Simulation summary

1. Ag2CuTaTe4 in P-42m: MS1 electron effective mass 0.93 m_e
2. CdSnGe2O6 in C2/c: DFT-PBEsol electron effective mass 0.92 m_e
3. Ge8S3Se3Te2 in Cm: DFT (LDA) electron effective mass 0.24 m_e
4. CsCdBr2Cl in P4/mmm: DFT-PBEsol electron effective mass 0.18 m_e